Computed values

crystal, symmetry, method, ρλ along the worst axis [×10⁻¹⁶ Ω m²]
YB2C2, "I4/mcm, No. 140", r2SCAN, 14.6